Calculated properties

[transition-state theory on rev-vdW-DF2//r²SCAN+rVV10 (no better than guessing on published processes)] bare CoSi2(111), ending in a Si-Co-Si trilayer versus amorphous Si3N4 with 4.3 NH2 and 4.3 NH per nm², initial uptake of MoF6 with no inhibitor, precursor at 10 Pa (remark: this method missed its lab check on sticking probabilities; first steps on ideal surfaces, not a film's selectivity; one patch of a glass that a learned potential made; the limits are for a further step that takes 1 s or no time; the slab has a lower form; this approach missed its lab check on selectivity; uptake on CoSi2(111) may be too high): lower limit of log10 of the uptake rate on CoSi2(111) over that on Si3N4 at 550 °C = 0.6, upper limit of log10 of the uptake rate on CoSi2(111) over that on Si3N4 at 550 °C = 3.3